DFT results

Calculations on a neutral missing Mg atom (site 5 of 5) in Bi1 In1 Mg14 in P4/mmm, no. 123 (32-atom cell, from the pure elements) with r2SCAN+D3(BJ) (remark: doubtful: it includes the strain energy of another functional's geometry) yield a formation energy of 0.8 eV. With HSE06, we obtain for the (010) surface of Y2PdGa2 in C2/m (4.3 Å film) a work function of 3.5 eV. With LDA, we obtain for the (112̄0) face of I1 O6 Pb1 Sc1 in P312, no. 149 (8.1 Å film) an ionization energy of 7.4 eV. Calculations on a (001) film of Au3Cu2 (about 13 Å thick ({111} on the underlying tetragonal axes), with Ag for the outermost Au) with HSE06 (remark: doubtful) yield a density of states within about 0.2 eV of the Fermi level of 0.253 states/eV per atom. Calculations on Co1 Ga3 La3 Sn2 in P6̄2m, no. 189 with PET-OMat-S (machine-learned potential) (remark: without LO-TO splitting) yield a highest zone-center phonon frequency of 167 cm-1. With r2SCAN-L, we obtain for Ta1 W4 Zr1 in P6₃mc, no. 186 a formation energy of 0.0 eV/atom. Calculations on Al3 As4 Ga2 P1 in Imm2, no. 44 with LDA (remark: doubtful: it includes the strain energy of another functional's geometry) yield a formation energy of -0.4 eV/atom. Calculations on Cd3HgO4 in Pmn21 with GAM yield a calculated band gap of 0.0 eV. With r2SCAN+SOC, we obtain for the (010) face of Ir3 La1 Mg3 Y2 in Amm2, no. 38 (12.5 Å film) (remark: doubtful: it includes the strain energy of another functional's geometry) a surface energy of 1.3 J/m2. With rVV10, we obtain for Ta substituting for Mo in SnW2MoS8 in P-6m2 (1 in 4) a density of states within about 0.4 eV of the Fermi level of 0.156 states/eV per atom. Calculations on a neutral missing In atom in Hf4 In1 Te8 in R3̄m, no. 166 (52-atom cell) with r2SCAN yield a density of states within about 0.4 eV of the Fermi level of 0.310 states/eV per atom. Calculations on a neutral missing N atom (site 3 of 3) in C6 Cu1 Fe1 K2 N6 in P1̄, no. 2 (32-atom cell) with PBEsol+SOC yield a net spin moment of the cell of 0.998 μB, a largest spin moment on one atom of 0.471 μB and a largest orbital moment on one atom, in size of 0.078 μB. Calculations on As on the Se site in Ag1 S1 Se1 Y1 in P2₁, no. 4 (1 in 8) with vdW-DF2 (remark: doubtful: the moment doesn't fit the electron count, so bands are partly filled on this k-mesh) yield a net spin moment of the cell of 0.809 μB and a largest spin moment on one atom of 0.242 μB. With PBEsol+DMFT, we obtain for CoSi in R-3m a largest lasting moment of a d shell in the paramagnet of 0.266 μB, a largest instantaneous moment of a d shell of 1.314 μB and a mass enhancement of the quasiparticles of 1.443. Calculations on Bi on the S site (next to 3 Mo) in Mo1 S2 Te2 W1 in R3m, no. 160 (1 in 8) with LDA (remark: doubtful: it includes the strain energy of another functional's geometry) yield a substitution energy of 2.3 eV. Calculations on the neutral N interstitial in In1 Nb15 in Pm3̄m, no. 221 (32-atom cell, Nb-rich) with r2SCAN+D3(BJ)-ATM yield a formation energy of -2.4 eV. With HSE06, we obtain for Ag on the Pt site in Au1 Mg4 Pd1 Pt2 in R3̄m, no. 166 (1 in 8) a density of states within about 0.4 eV of the Fermi level of 0.274 states/eV per atom. With SevenNet-l3i5 (machine-learned potential), we obtain for the (100) face of strontium orthosilicate in P2₁/m, no. 11 (10.4 Å film) a surface energy of 0.6 J/m2. Calculations on a neutral missing In atom (site 2 of 3) in Au1 In3 Sr2 in Cm, no. 8 (24-atom cell) with PBEsol yield a density of states within about 0.4 eV of the Fermi level of 0.543 states/eV per atom. With PBEsol, we obtain for B on the Zn site in Cs3 H5 Zn1 in I4/mcm, no. 140 (1 in 4) a substitution energy of 0.5 eV. Calculations on the (001) face of Mn4 P2 U1 in P4₂/mnm, no. 136 (8.9 Å film) with PBEsol (remark: doubtful) yield a surface energy of 3.1 J/m2. Calculations on the (110) surface of PbClBr in Pnma (5.9 Å film) with PBEsol yield a surface energy of 0.2 J/m2. Calculations on MgSc2Hf in P4/mmm with r2SCAN yield a volume of 23 Å³/atom. With LDA, we obtain for Sn on the As site (site 1 of 4) in As4 Ga1 In5 Sb2 in P3m1, no. 156 (1 in 12) a calculated gap between filled and empty levels of 0.000 eV. Calculations on Ru substituting for Al in delafossite AgAlO2 in R-3m (1 in 7) with LDA yield a calculated gap between filled and empty levels of 0.000 eV. With r2SCAN+D3(BJ)-ATM, we obtain for a neutral Zn-on-Si antisite (5-fold site) in CaZn4Si3 in P4/mmm (32-atom cell, from the pure elements) a formation energy of 0.0 eV. With BEEF-vdW, we obtain for Ni on the Cu site in Cu1 Ru3 Ta2 Ti2 in R3m, no. 160 (1 in 4) a density of states within about 0.4 eV of the Fermi level of 0.752 states/eV per atom. Calculations on HCdOF in Pmn21 with HSE06 yield a formation energy of -1.6 eV/atom. With PBEsol, we obtain for a (001) film of Ba2LaO3 (about 12 Å thick (on the ordered crystal's own axes), with Sr for the outermost Ba) a density of states within about 0.2 eV of the Fermi level of 0.357 states/eV per atom. With HSE06, we obtain for Ge on the Ga site in Ga1 Ni1 Pd1 in P4/nmm, no. 129 (1 in 8) a density of states within about 0.4 eV of the Fermi level of 0.344 states/eV per atom. With LDA, we obtain for Ge1 Si3 in Cmme, no. 67 (remark: doubtful: the gap is so narrow that the bands may be crossed or inverted) a calculated band gap of 0.1 eV. With r2SCAN, we obtain for As on the S site (next to 3 Cu and 1 Si) in Cu2 S3 Si1 in Cm, no. 8 (1 in 18) a lattice constant a of 6.362 Å, a lattice constant b of 10.94 Å, a lattice constant c of 6.075 Å, a mean distance from the doped site to its 4 nearest neighbours of 2.314 Å and a change in volume per atom of 1.007 %.